Relaxed structures from a DFT study of interstitial Ti at the 30° Shockley partial in Ge (Fd-3m)

They can include metastable forms and reference structures, such as a clean host or a free molecule. Learned potentials proposed many of the starting structures, and made any amorphous part.

The defect in the dipole's cell (Ge576Ti, charge +2, net moment 1 μB), relaxed in r2SCAN:
577
Lattice="21.4749 -19.7064 0.976 20.3655 19.7064 -0.8394 0 0 16.0607" pbc="T T T"
Ge 12.512 9.423 -0.339
Ge 28.77 10.248 -0.279
Ge 17.22 6.144 -0.165
Ge 26.488 6.962 -0.18
Ge 19.522 9.416 -0.154
Ge 26.469 9.413 -0.197
Ge 14.848 10.245 -0.226
Ge 14.872 12.72 -0.212
Ge 17.275 3.685 -0.093
Ge 24.236 3.685 -0.066
Ge 24.182 6.14 -0.131
Ge 19.541 6.957 -0.134
Ge 21.841 10.233 -0.148
Ge 21.851 12.692 -0.121
Ge 17.215 13.518 -0.136
Ge 24.165 13.512 -0.148
Ge 17.276 15.979 -0.062
Ge 24.206 15.97 -0.082
Ge 21.934 2.859 -0.048
Ge 19.617 16.807 -0.034
Ge 19.745 -0.417 0.088
Ge 15.196 0.404 0.075
Ge 22.045 0.403 0.068
Ge 19.888 -2.872 0.196
Ge 12.932 -0.43 0.154
Ge 12.968 -2.901 0.287
Ge 26.875 -2.873 0.285
Ge 29.329 -6.956 0.434
Ge 10.745 -6.303 0.461
Ge 31.664 -6.104 0.535
Ge 10.738 -3.895 0.458
Ge 31.675 -3.611 0.491
Ge 8.408 -7.025 0.581
Ge 6.141 -2.894 0.697
Ge 34.038 -2.816 0.86
Ge 6.208 -0.409 0.869
Ge 3.954 0.429 0.965
Ge 41.291 -0.427 1.094
Ge 39.003 0.417 1.148
Ge 4.236 2.887 1.201
Ge 34.271 -0.36 1.28
Ge 6.603 3.687 1.28
Ge 6.649 6.154 1.37
Ge 34.563 3.767 1.49
Ge 34.587 6.206 1.545
Ge 8.997 6.938 1.581
Ge 11.347 10.264 1.642
Ge 32.253 3.021 1.745
Ge 13.71 6.136 1.746
Ge 29.929 7.063 1.727
Ge 29.93 9.489 1.722
Ge 9.598 -0.653 1.792
Ge 11.433 2.81 1.754
Ge 13.753 3.67 1.833
Ge 27.652 6.166 1.824
Ge 16.037 6.959 1.824
Ge 16.026 9.424 1.795
Ge 18.355 10.235 1.849
Ge 25.309 10.228 1.82
Ge 25.31 12.679 1.842
Ge 18.452 2.863 1.941
Ge 25.399 2.87 1.949
Ge 20.764 3.68 1.948
Ge 27.688 3.711 1.889
Ge 20.707 6.138 1.884
Ge 23.019 6.956 1.877
Ge 22.998 9.411 1.858
Ge 18.374 12.697 1.874
Ge 20.7 13.515 1.894
Ge 23.076 16.805 1.948
Ge 30.082 -0.395 2.038
Ge 20.755 15.974 1.966
Ge 16.284 -0.419 2.135
Ge 23.216 -0.421 2.085
Ge 11.747 0.383 2.135
Ge 18.584 0.408 2.095
Ge 25.5 0.414 2.067
Ge 18.774 -16.82 2.194
Ge 21.093 -15.988 2.17
Ge 21.062 -3.693 2.215
Ge 16.42 -2.875 2.228
Ge 23.373 -2.876 2.223
Ge 21.142 -13.528 2.251
Ge 16.528 -12.686 2.309
Ge 23.467 -12.71 2.266
Ge 16.526 -10.235 2.337
Ge 23.482 -10.248 2.3
Ge 18.838 -9.42 2.297
Ge 25.81 -9.436 2.348
Ge 18.811 -6.965 2.284
Ge 25.797 -6.972 2.329
Ge 21.123 -6.15 2.274
Ge 14.126 -3.707 2.294
Ge 28.08 -3.686 2.331
Ge 32.241 0.647 2.33
Ge 14.172 -6.161 2.35
Ge 28.125 -6.152 2.41
Ge 9.58 -3.009 2.432
Ge 30.399 -2.823 2.408
Ge 30.493 -10.283 2.513
Ge 11.893 -9.45 2.466
Ge 11.88 -7.013 2.484
Ge 32.845 -6.958 2.574
Ge 7.252 -6.218 2.609
Ge 7.275 -3.779 2.651
Ge 35.191 -6.163 2.767
Ge 35.241 -3.695 2.842
Ge 7.575 0.374 2.8
Ge 37.611 -2.898 2.931
Ge 2.843 -0.429 2.962
Ge 0.563 0.417 3.015
Ge 37.902 -0.44 3.15
Ge 35.645 0.4 3.213
Ge 7.8 2.822 3.271
Ge 35.702 2.88 3.44
Ge 10.175 6.078 3.625
Ge 33.429 7.016 3.571
Ge 10.171 3.582 3.687
Ge 31.097 3.892 3.723
Ge 31.092 6.299 3.714
Ge 12.509 6.934 3.726
Ge 12.515 9.417 3.678
Ge 26.49 6.977 3.835
Ge 26.47 9.428 3.822
Ge 14.852 10.233 3.792
Ge 28.774 10.263 3.753
Ge 14.878 12.702 3.809
Ge 14.947 2.855 3.886
Ge 28.868 2.892 3.879
Ge 17.268 3.681 3.927
Ge 24.236 3.69 3.948
Ge 17.213 6.143 3.853
Ge 24.187 6.145 3.887
Ge 19.536 6.956 3.883
Ge 19.52 9.417 3.862
Ge 21.841 10.234 3.869
Ge 21.856 12.695 3.894
Ge 17.216 13.512 3.885
Ge 24.174 13.514 3.867
Ge 24.224 15.974 3.931
Ge 28.902 0.421 4.018
Ge 21.937 2.863 3.969
Ge 17.277 15.973 3.962
Ge 19.612 16.804 3.987
Ge 19.776 -0.415 4.1
Ge 26.636 -0.417 4.097
Ge 15.074 0.402 4.125
Ge 22.067 0.407 4.084
Ge 22.229 -16.819 4.169
Ge 17.637 -15.979 4.22
Ge 24.565 -15.988 4.193
Ge 17.59 -3.696 4.237
Ge 19.892 -2.872 4.211
Ge 12.766 -0.453 4.233
Ge 17.675 -13.522 4.295
Ge 24.624 -13.526 4.277
Ge 19.99 -12.702 4.266
Ge 26.962 -12.716 4.343
Ge 19.995 -10.243 4.3
Ge 22.315 -9.428 4.304
Ge 15.344 -6.97 4.345
Ge 22.292 -6.969 4.29
Ge 17.649 -6.15 4.292
Ge 24.613 -6.158 4.319
Ge 24.555 -3.699 4.253
Ge 12.97 -2.9 4.311
Ge 26.87 -2.866 4.295
Ge 13.068 -10.259 4.437
Ge 26.987 -10.247 4.369
Ge 15.368 -9.42 4.354
Ge 29.334 -6.952 4.442
Ge 29.326 -9.436 4.491
Ge 10.697 -6.167 4.488
Ge 31.672 -6.099 4.537
Ge 10.681 -3.706 4.492
Ge 31.688 -3.604 4.475
Ge 8.399 -7.003 4.611
Ge 6.184 -2.93 4.707
Ge 34.082 -2.862 4.848
Ge 6.399 -0.461 4.821
Ge 4.095 0.405 4.938
Ge 32.311 0.639 4.909
Ge 41.261 -0.431 5.145
Ge 34.458 -0.426 5.181
Ge 38.989 0.415 5.201
Ge 4.257 2.875 5.207
Ge 6.616 3.678 5.276
Ge 6.657 6.148 5.374
Ge 34.591 3.779 5.469
Ge 34.596 6.215 5.547
Ge 32.3 2.985 5.614
Ge 9.002 6.936 5.591
Ge 29.939 9.464 5.746
Ge 11.345 10.265 5.655
Ge 11.401 2.793 5.784
Ge 13.698 6.124 5.768
Ge 27.655 6.166 5.835
Ge 16.029 6.951 5.844
Ge 29.945 7.029 5.751
Ge 16.023 9.418 5.817
Ge 25.305 10.228 5.841
Ge 30.274 -0.369 5.932
Ge 13.734 3.652 5.854
Ge 27.691 3.712 5.871
Ge 20.708 6.139 5.9
Ge 23.02 6.957 5.892
Ge 22.995 9.411 5.876
Ge 18.353 10.231 5.867
Ge 18.376 12.693 5.893
Ge 25.303 12.677 5.867
Ge 20.702 13.515 5.909
Ge 18.457 2.865 5.956
Ge 25.403 2.868 5.96
Ge 20.768 3.682 5.965
Ge 20.76 15.975 5.98
Ge 23.084 16.807 5.959
Ge 16.319 -0.421 6.107
Ge 23.216 -0.421 6.117
Ge 18.607 0.41 6.085
Ge 25.504 0.412 6.093
Ge 18.767 -16.818 6.207
Ge 21.087 -15.983 6.189
Ge 21.061 -3.693 6.232
Ge 16.424 -2.877 6.236
Ge 23.372 -2.876 6.238
Ge 21.14 -13.524 6.267
Ge 16.536 -12.682 6.316
Ge 23.465 -12.703 6.283
Ge 16.529 -10.232 6.35
Ge 23.483 -10.241 6.315
Ge 18.84 -9.419 6.313
Ge 18.81 -6.964 6.303
Ge 25.806 -6.962 6.341
Ge 21.123 -6.15 6.291
Ge 14.132 -3.712 6.315
Ge 28.103 -3.667 6.332
Ge 11.574 0.358 6.257
Ge 11.895 -9.46 6.447
Ge 25.814 -9.428 6.364
Ge 11.884 -7.023 6.445
Ge 14.177 -6.166 6.357
Ge 28.139 -6.139 6.418
Ge 30.437 -2.806 6.4
Ge 30.494 -10.285 6.525
Ge 32.84 -6.956 6.585
Ge 7.243 -6.222 6.645
Ge 9.547 -2.998 6.583
Ge 7.252 -3.785 6.709
Ge 35.19 -6.181 6.785
Ge 35.246 -3.719 6.857
Ge 2.896 -0.425 6.934
Ge 7.392 0.414 6.922
Ge 37.601 -2.897 6.951
Ge 0.607 0.415 7.006
Ge 37.819 -0.43 7.184
Ge 35.549 0.449 7.211
Ge 9.529 -0.647 7.255
Ge 7.765 2.846 7.305
Ge 35.682 2.91 7.448
Ge 10.165 6.084 7.645
Ge 33.436 7.017 7.576
Ge 10.153 3.591 7.709
Ge 31.142 3.723 7.684
Ge 31.141 6.178 7.705
Ge 12.503 6.938 7.743
Ge 12.511 9.422 7.693
Ge 26.491 6.966 7.848
Ge 26.469 9.416 7.838
Ge 14.849 10.237 7.813
Ge 28.775 10.238 7.769
Ge 14.875 12.708 7.835
Ge 29.052 0.454 7.933
Ge 14.959 2.853 7.899
Ge 28.864 2.9 7.866
Ge 17.273 3.687 7.94
Ge 17.218 6.146 7.869
Ge 24.185 6.141 7.903
Ge 19.539 6.958 7.899
Ge 19.52 9.417 7.88
Ge 21.839 10.234 7.886
Ge 21.849 12.693 7.913
Ge 17.215 13.516 7.9
Ge 24.163 13.513 7.887
Ge 21.94 2.86 7.987
Ge 24.244 3.686 7.961
Ge 17.276 15.978 7.98
Ge 24.204 15.971 7.953
Ge 19.616 16.807 8.002
Ge 19.747 -0.417 8.126
Ge 26.755 -0.419 8.066
Ge 15.193 0.404 8.108
Ge 22.05 0.404 8.107
Ge 22.235 -16.819 8.178
Ge 17.633 -15.981 8.237
Ge 24.573 -15.991 8.198
Ge 19.888 -2.872 8.227
Ge 12.929 -0.43 8.187
Ge 17.672 -13.523 8.308
Ge 24.627 -13.529 8.285
Ge 19.988 -12.703 8.283
Ge 19.997 -10.243 8.315
Ge 22.317 -9.426 8.32
Ge 22.298 -6.966 8.304
Ge 24.621 -6.153 8.331
Ge 17.64 -6.149 8.309
Ge 17.584 -3.692 8.254
Ge 24.565 -3.693 8.261
Ge 12.967 -2.901 8.319
Ge 26.888 -2.871 8.299
Ge 26.967 -12.725 8.352
Ge 26.988 -10.252 8.381
Ge 13.052 -10.242 8.45
Ge 15.364 -9.427 8.368
Ge 15.333 -6.975 8.363
Ge 29.326 -9.439 8.503
Ge 29.332 -6.955 8.454
Ge 10.745 -6.303 8.493
Ge 10.737 -3.895 8.491
Ge 31.674 -3.606 8.485
Ge 8.411 -7.031 8.625
Ge 31.669 -6.103 8.554
Ge 6.138 -2.891 8.732
Ge 34.069 -2.899 8.859
Ge 6.206 -0.407 8.903
Ge 3.95 0.43 9.001
Ge 41.283 -0.426 9.142
Ge 34.457 -0.468 9.184
Ge 38.99 0.413 9.204
Ge 4.234 2.887 9.233
Ge 6.602 3.687 9.311
Ge 6.648 6.154 9.4
Ge 34.581 3.759 9.504
Ge 34.591 6.202 9.556
Ge 8.996 6.939 9.612
Ge 32.295 2.922 9.677
Ge 29.972 6.976 9.733
Ge 11.344 10.268 9.672
Ge 9.597 -0.653 9.823
Ge 11.432 2.811 9.784
Ge 13.708 6.137 9.778
Ge 27.665 6.163 9.848
Ge 16.024 9.425 9.835
Ge 29.954 9.43 9.751
Ge 13.751 3.671 9.864
Ge 27.712 3.711 9.877
Ge 20.707 6.137 9.916
Ge 16.035 6.96 9.859
Ge 23.019 6.956 9.907
Ge 22.997 9.411 9.89
Ge 18.353 10.235 9.882
Ge 25.308 10.227 9.853
Ge 18.371 12.697 9.911
Ge 25.31 12.678 9.875
Ge 20.697 13.516 9.928
Ge 30.154 -0.427 9.973
Ge 32.433 0.497 10.024
Ge 18.452 2.862 9.972
Ge 25.42 2.867 9.973
Ge 20.765 3.68 9.978
Ge 20.752 15.975 10.002
Ge 23.073 16.806 9.982
Ge 23.26 -0.421 10.108
Ge 18.582 0.407 10.126
Ge 25.568 0.411 10.061
Ge 18.764 -16.819 10.223
Ge 21.088 -15.989 10.202
Ge 21.067 -3.691 10.244
Ge 23.383 -2.877 10.249
Ge 16.282 -0.421 10.167
Ge 11.745 0.384 10.166
Ge 21.14 -13.528 10.281
Ge 16.534 -12.692 10.334
Ge 23.466 -12.711 10.296
Ge 23.482 -10.247 10.33
Ge 18.838 -9.422 10.326
Ge 18.813 -6.965 10.313
Ge 21.127 -6.149 10.303
Ge 14.125 -3.712 10.324
Ge 28.087 -3.691 10.344
Ge 16.419 -2.877 10.259
Ge 16.526 -10.239 10.364
Ge 25.811 -9.436 10.377
Ge 25.799 -6.971 10.355
Ge 14.172 -6.167 10.38
Ge 28.131 -6.158 10.435
Ge 30.415 -2.847 10.43
Ge 30.491 -10.281 10.543
Ge 11.898 -9.462 10.49
Ge 11.88 -7.021 10.513
Ge 9.579 -3.009 10.463
Ge 32.838 -6.952 10.606
Ge 7.251 -6.216 10.643
Ge 7.274 -3.777 10.684
Ge 35.184 -6.162 10.811
Ge 7.577 0.377 10.83
Ge 35.227 -3.69 10.898
Ge 37.597 -2.893 10.97
Ge 2.838 -0.428 10.999
Ge 0.556 0.416 11.057
Ge 37.847 -0.431 11.21
Ge 35.57 0.431 11.249
Ge 7.8 2.824 11.301
Ge 35.69 2.903 11.475
Ge 33.462 7.004 11.598
Ge 10.171 3.584 11.717
Ge 31.138 3.803 11.734
Ge 10.174 6.081 11.656
Ge 12.512 9.423 11.71
Ge 31.139 6.251 11.76
Ge 12.508 6.938 11.757
Ge 26.474 9.419 11.85
Ge 14.846 10.242 11.83
Ge 28.784 10.24 11.768
Ge 14.945 2.854 11.916
Ge 28.834 2.905 11.907
Ge 17.212 6.14 11.884
Ge 24.191 6.141 11.912
Ge 19.535 6.955 11.913
Ge 26.498 6.966 11.862
Ge 19.52 9.416 11.893
Ge 21.84 10.234 11.899
Ge 14.868 12.716 11.854
Ge 21.856 12.694 11.924
Ge 17.209 13.517 11.918
Ge 24.174 13.514 11.897
Ge 28.917 0.397 11.997
Ge 21.944 2.86 11.995
Ge 17.267 3.679 11.956
Ge 24.247 3.685 11.972
Ge 17.265 15.978 12
Ge 24.225 15.974 11.961
Ge 19.603 16.804 12.021
Ge 26.639 -0.458 12.131
Ge 19.788 -0.417 12.122
Ge 22.086 0.405 12.101
Ti 31.352 1.209 12.134
Ge 22.224 -16.819 12.201
Ge 24.561 -15.988 12.224
Ge 19.894 -2.873 12.239
Ge 15.071 0.401 12.154
Ge 17.637 -15.978 12.257
Ge 17.671 -13.521 12.329
Ge 24.621 -13.527 12.308
Ge 19.988 -12.703 12.298
Ge 19.995 -10.243 12.331
Ge 22.316 -9.429 12.334
Ge 22.293 -6.969 12.32
Ge 17.65 -6.153 12.322
Ge 24.618 -6.161 12.349
Ge 17.591 -3.698 12.266
Ge 24.558 -3.701 12.282
Ge 12.969 -2.903 12.34
Ge 26.89 -2.903 12.328
Ge 12.764 -0.455 12.263
Ge 26.959 -12.718 12.373
Ge 26.984 -10.248 12.4
Ge 15.37 -9.428 12.384
Ge 15.343 -6.975 12.375
Ge 13.067 -10.265 12.466
Ge 29.322 -9.439 12.522
Ge 29.326 -6.957 12.475
Ge 10.698 -6.172 12.516
Ge 10.681 -3.709 12.521
Ge 31.671 -3.612 12.514
Ge 8.404 -7.018 12.631
Ge 31.659 -6.104 12.573
Ge 6.183 -2.925 12.735
Ge 6.402 -0.458 12.85
Ge 34.022 -2.805 12.873
Ge 4.1 0.407 12.966
Ge 34.141 -0.317 13.116
Ge 41.236 -0.43 13.181
Ge 4.257 2.876 13.236
Ge 38.955 0.417 13.253
Ge 6.617 3.679 13.306
Ge 6.658 6.15 13.405
Ge 34.612 3.788 13.536
Ge 34.595 6.225 13.599
Ge 9.002 6.938 13.622
Ge 11.344 10.272 13.687
Ge 11.402 2.793 13.814
Ge 13.698 6.124 13.797
Ge 29.948 7.007 13.784
Ge 16.022 9.418 13.846
Ge 29.943 9.45 13.761
Ge 32.324 3.024 13.877
Ge 13.734 3.652 13.884
Ge 27.695 3.697 13.94
Ge 20.709 6.138 13.927
Ge 27.655 6.153 13.865
Ge 16.029 6.951 13.874
Ge 23.022 6.954 13.918
Ge 22.997 9.409 13.902
Ge 18.353 10.231 13.895
Ge 25.308 10.224 13.867
Ge 18.376 12.694 13.921
Ge 25.305 12.674 13.894
Ge 20.702 13.515 13.938
Ge 18.458 2.862 13.982
Ge 25.401 2.867 13.991
Ge 20.769 3.68 13.99
Ge 20.76 15.975 14.008
Ge 23.085 16.807 13.986
Ge 16.32 -0.422 14.132
Ge 23.221 -0.425 14.136
Ge 30.216 -0.384 14.144
Ge 18.611 0.407 14.107
Ge 25.514 0.413 14.133
Ge 18.759 -16.818 14.247
Ge 21.082 -15.984 14.221
Ge 21.136 -13.525 14.3
Ge 23.462 -12.703 14.315
Ge 23.482 -10.241 14.347
Ge 18.84 -9.419 14.345
Ge 18.81 -6.964 14.334
Ge 21.124 -6.151 14.321
Ge 14.132 -3.714 14.344
Ge 21.062 -3.693 14.261
Ge 16.424 -2.878 14.265
Ge 23.375 -2.879 14.27
Ge 11.575 0.358 14.287
Ge 16.539 -12.682 14.357
Ge 16.528 -10.232 14.385
Ge 25.813 -9.429 14.396
Ge 25.804 -6.963 14.376
Ge 14.177 -6.169 14.387
Ge 28.104 -3.671 14.384
Ge 11.897 -9.466 14.479
Ge 11.884 -7.027 14.474
Ge 28.137 -6.143 14.457
Ge 30.446 -2.832 14.468
Ge 30.493 -10.281 14.558
Ge 32.835 -6.947 14.622
Ge 9.548 -2.999 14.611
Ge 32.398 0.662 14.64
Ge 7.244 -6.223 14.662
Ge 7.253 -3.786 14.732
Ge 35.172 -6.128 14.816
Ge 35.207 -3.645 14.897
Ge 37.583 -2.88 14.983
Ge 2.9 -0.425 14.957
Ge 0.612 0.416 15.026
Ge 7.396 0.415 14.95
Ge 37.749 -0.414 15.225
Ge 9.531 -0.647 15.284
Ge 35.424 0.426 15.263
Ge 7.766 2.847 15.334
Ge 35.675 2.889 15.516
Ge 33.428 7.028 15.63
Ge 10.154 3.591 15.739
Ge 10.166 6.085 15.675
Ge 31.093 3.833 15.83
Ge 31.107 6.26 15.791
Ge 12.504 6.939 15.773
Ge 14.96 2.853 15.927
Ge 28.848 2.893 15.947
Ge 28.944 0.434 16.065
Ge 22.237 -16.819 16.207
Ge 24.573 -15.991 16.227
Ge 26.673 -0.422 16.151
Ge 17.625 -15.986 16.279
Ge 17.668 -13.527 16.35
Ge 24.627 -13.529 16.315
Ge 19.984 -12.705 16.317
Ge 19.995 -10.246 16.348
Ge 22.294 -6.97 16.336
Ge 17.641 -6.148 16.339
Ge 17.584 -3.691 16.283
Ge 24.557 -3.699 16.299
Ge 26.967 -12.725 16.383
Ge 26.987 -10.253 16.413
Ge 15.364 -9.422 16.403
Ge 22.314 -9.429 16.351
Ge 15.334 -6.972 16.394
Ge 24.615 -6.158 16.366
Ge 13.052 -10.234 16.488
Ge 29.324 -9.439 16.537
